Computed values

TiPtNi2Si4 [Pm, no. 6] by DFT-PBEsol => formation energy per atom -0.50 eV/atom
Nb3CN2 [Pmmn, no. 59], under biaxial strain of -1% in the (001) plane by DFT-PBE => density of electronic states g(E) within roughly 0.4 eV on either side of the Fermi level 0.453 states/eV per atom, E_strain 3.616 meV/atom, average in-plane stress (tensile positive) -5.508 GPa